{"compound": "reaction Ni(CH2CHCH2)(Cp)* → Ni(Cp)* + CH2CHCH2* on Al-terminated NiAl(100)", "method": "rev-vdW-DF2", "remark": "the saddle has no imaginary mode on a rigid slab; the barrier may be too low, as DFT didn't follow the whole path", "d(Ni–C) at the transition state for the bond being cleaved [angstrom]": 3.27, "net atomic Bader charges summed over the adsorbate in the transition state [e]": -4.74, "ZPE correction to the forward barrier [eV]": -0.03}